First-principles data

1. zinc-blende AsGa, $\mathrm{v_{As}}$–$\mathrm{S_{As}}$ complex, spin magnetic moments of 1 and 0 μB in charge states +1 and 0, respectively: DD-r2SCAN (remark: one charge is never the lowest (negative U); one vibration describes it poorly; such values missed their lab check) effective phonon energy (charge +1, along the +1/0 configuration coordinate) 9 meV, Huang Rhys factor (charge 0, from the geometry of charge +1) 32, effective phonon energy (charge 0, along the +1/0 configuration coordinate) 10 meV, emission width at 0 K (electron capture at charge +1) 0.06 eV
2. monoclinic HfO$_2$, $\mathrm{H_{i}}$–$\mathrm{Mg_{Hf}}$ complex, spin magnetic moments of 1 and 0 μB in charge states 0 and -1, respectively: DFT-HSE06 (remark: one charge is never the lowest (negative U); such values missed their lab check) effective phonon energy (charge 0, along the 0/-1 configuration coordinate) 28 meV, relaxation energy (charge -1, from the geometry of charge 0) 1.63 eV, Huang Rhys factor (charge -1, from the geometry of charge 0) 47, effective phonon energy (charge -1, along the 0/-1 configuration coordinate) 31 meV, emission width at 0 K (electron capture at charge 0) 0.62 eV
3. 3C-CSi, point defect $\mathrm{B_{Si}}$, spin magnetic moments of 1 and 0 μB in charge states 0 and -1, respectively: DD-r2SCAN (remark: such values missed their lab check) effective phonon energy (charge 0, along the 0/-1 configuration coordinate) 46 meV, relaxation energy (charge -1, from the geometry of charge 0) 1.23 eV, Huang Rhys factor (charge -1, from the geometry of charge 0) 16, effective phonon energy (charge -1, along the 0/-1 configuration coordinate) 75 meV, emission width at 0 K (electron capture at charge 0) 0.52 eV
4. N$_2$OSi$_2$ (Cmc2$_1$), point defect $\mathrm{Ni_{Si}}$, spin magnetic moments of 5 and 4 μB in charge states +1 and 0, respectively: DFT-r2SCAN (remark: the spin is unsure; one charge would lose its carrier to a band; such values missed their lab check) effective phonon energy (charge +1, along the +1/0 configuration coordinate) 41 meV, relaxation energy (charge 0, from the geometry of charge +1) 0.54 eV, Huang Rhys factor (charge 0, from the geometry of charge +1) 8.0, effective phonon energy (charge 0, along the +1/0 configuration coordinate) 48 meV, emission width at 0 K (electron capture at charge +1) 0.52 eV
5. alpha-quartz SiO2 (P3221), interstitial F, net spin 1 μB at charge 0 and 0 μB at charge -1: DFT-r2SCAN (remark: such values missed their lab check) effective phonon energy (charge 0, along the 0/-1 configuration coordinate) 24 meV, relaxation energy (charge -1, from the geometry of charge 0) 1.53 eV, Huang Rhys factor (charge -1, from the geometry of charge 0) 40, effective phonon energy (charge -1, along the 0/-1 configuration coordinate) 32 meV, emission width at 0 K (electron capture at charge 0) 0.68 eV
6. c-BN, point defect $\mathrm{Mg_{B}}$, spin magnetic moments of 2 and 1 μB in charge states +1 and 0, respectively: DD-r2SCAN (remark: such values missed their lab check) effective phonon energy (charge +1, along the +1/0 configuration coordinate) 86 meV, relaxation energy (charge 0, from the geometry of charge +1) 0.43 eV, Huang Rhys factor (charge 0, from the geometry of charge +1) 3.6, effective phonon energy (charge 0, along the +1/0 configuration coordinate) 105 meV
7. cubic diamond (C), point defect $\mathrm{Mg_{C}}$, spin magnetic moments of 1 and 0 μB in charge states -1 and -2, respectively: DFT-r2SCAN (remark: such values missed their lab check) effective phonon energy (charge -1, along the -1/-2 configuration coordinate) 97 meV, relaxation energy (charge -2, from the geometry of charge -1) 0.04 eV, Huang Rhys factor (charge -2, from the geometry of charge -1) 0.44, effective phonon energy (charge -2, along the -1/-2 configuration coordinate) 98 meV, emission width at 0 K (electron capture at charge -1) 0.15 eV
8. beta-N$_4$Si$_3$ (P6$_3$/m), $\mathrm{Ti_{Si}}$–$\mathrm{Mg_{Si}}$ complex, spin magnetic moments of 1 and 0 μB in charge states -1 and -2, respectively: DFT-r2SCAN (remark: such values missed their lab check) effective phonon energy (charge -1, along the -1/-2 configuration coordinate) 58 meV, relaxation energy (charge -2, from the geometry of charge -1) 0.76 eV, Huang Rhys factor (charge -2, from the geometry of charge -1) 9.1, effective phonon energy (charge -2, along the -1/-2 configuration coordinate) 74 meV, emission width at 0 K (electron capture at charge -1) 0.64 eV
9. baddeleyite (O$_2$Zr), point defect $\mathrm{Fe_{Zr}}$, spin magnetic moments of 6 and 5 μB in charge states +2 and +1, respectively: DFT-HSE06 (remark: such values missed their lab check) effective phonon energy (charge +2, along the +2/+1 configuration coordinate) 34 meV, relaxation energy (charge +1, from the geometry of charge +2) 1.20 eV, Huang Rhys factor (charge +1, from the geometry of charge +2) 27, effective phonon energy (charge +1, along the +2/+1 configuration coordinate) 38 meV, emission width at 0 K (electron capture at charge +2) 0.54 eV
10. GaInO$_4$Zn (P2/m), $\mathrm{Zn_{Ga}}$–$\mathrm{Si_{Ga}}$ complex, cation-ordered structure, total magnetic moment 1 μB for q = +1 and 0 μB for q = 0: DFT-HSE06 (remark: such values missed their lab check) effective phonon energy (charge +1, along the +1/0 configuration coordinate) 24 meV, relaxation energy (charge 0, from the geometry of charge +1) 1.12 eV, Huang Rhys factor (charge 0, from the geometry of charge +1) 31, effective phonon energy (charge 0, along the +1/0 configuration coordinate) 31 meV, emission width at 0 K (electron capture at charge +1) 0.51 eV
11. HfZrO4 (Pc), Mg on Hf's site next to interstitial H, net spin 0 μB at charge +1 and 1 μB at charge 0: HISS (remark: one charge is never the lowest (negative U); one vibration describes it poorly; such values missed their lab check) effective phonon energy (charge +1, along the +1/0 configuration coordinate) 83 meV, effective phonon energy (charge 0, along the +1/0 configuration coordinate) 37 meV
12. C-type O$_3$Y$_2$, point defect $\mathrm{Fe_{Y}}$, 6-fold O-coordinated Y site, mean distance 2.28 Å, total magnetic moment 4 μB for q = +1 and 5 μB for q = 0: DFT-r2SCAN (remark: such values missed their lab check) effective phonon energy (charge +1, along the +1/0 configuration coordinate) 38 meV, relaxation energy (charge 0, from the geometry of charge +1) 1.31 eV, Huang Rhys factor (charge 0, from the geometry of charge +1) 34, effective phonon energy (charge 0, along the +1/0 configuration coordinate) 34 meV, emission width at 0 K (electron capture at charge +1) 0.61 eV
13. monoclinic Ga$_2$O$_3$, $\mathrm{H_{i}}$–$\mathrm{Ca_{Ga}}$ complex, 6-fold O-coordinated Ga site, mean distance 2.00 Å, total magnetic moment 1 μB for q = +1 and 0 μB for q = 0: DFT-r2SCAN (remark: one charge would lose its carrier to a band; such values missed their lab check) effective phonon energy (charge +1, along the +1/0 configuration coordinate) 26 meV, relaxation energy (charge 0, from the geometry of charge +1) 0.40 eV, Huang Rhys factor (charge 0, from the geometry of charge +1) 6.6, effective phonon energy (charge 0, along the +1/0 configuration coordinate) 37 meV, emission width at 0 K (electron capture at charge +1) 0.40 eV
14. ZrSiO4 (I41/amd), La on Zr's site, net spin 1 μB at charge 0 and 0 μB at charge -1: DFT-r2SCAN (remark: depends on the cell's size; less sure for a partly filled level; such values missed their lab check) effective phonon energy (charge 0, along the 0/-1 configuration coordinate) 40 meV, relaxation energy (charge -1, from the geometry of charge 0) 0.34 eV, Huang Rhys factor (charge -1, from the geometry of charge 0) 4.0, effective phonon energy (charge -1, along the 0/-1 configuration coordinate) 50 meV, emission width at 0 K (electron capture at charge 0) 0.42 eV
15. rhombohedral AlLaO$_3$, point defect $\mathrm{v_{Al}}$, spin magnetic moments of 0 and 1 μB in charge states -1 and -2, respectively: DD-r2SCAN (remark: one charge is never the lowest (negative U); one vibration describes it poorly; such values missed their lab check) effective phonon energy (charge -1, along the -1/-2 configuration coordinate) 86 meV, effective phonon energy (charge -2, along the -1/-2 configuration coordinate) 41 meV
16. α-GaN, $\mathrm{Zn_{Ga}}$–$\mathrm{Li_{Ga}}$ complex, spin magnetic moments of 2 and 1 μB in charge states +1 and 0, respectively: DFT-r2SCAN (remark: the spin is unsure; such values missed their lab check) effective phonon energy (charge +1, along the +1/0 configuration coordinate) 37 meV, relaxation energy (charge 0, from the geometry of charge +1) 0.87 eV, Huang Rhys factor (charge 0, from the geometry of charge +1) 19, effective phonon energy (charge 0, along the +1/0 configuration coordinate) 42 meV, emission width at 0 K (electron capture at charge +1) 0.49 eV
17. B3 AlAs, point defect $\mathrm{H_{i}}$, spin magnetic moments of 1 and 0 μB in charge states 0 and -1, respectively: DFT-r2SCAN (remark: one charge is never the lowest (negative U); such values missed their lab check) effective phonon energy (charge 0, along the 0/-1 configuration coordinate) 21 meV, relaxation energy (charge -1, from the geometry of charge 0) 0.85 eV, Huang Rhys factor (charge -1, from the geometry of charge 0) 35, effective phonon energy (charge -1, along the 0/-1 configuration coordinate) 24 meV, emission width at 0 K (electron capture at charge 0) 0.32 eV